| Formula | Symmetry | Functional | Lowest optical phonon at the zone centre (negative if imaginary) [cm⁻¹] |
|---|---|---|---|
| AlTaW4 | Cmmm | EAM (force field) | 109.9 |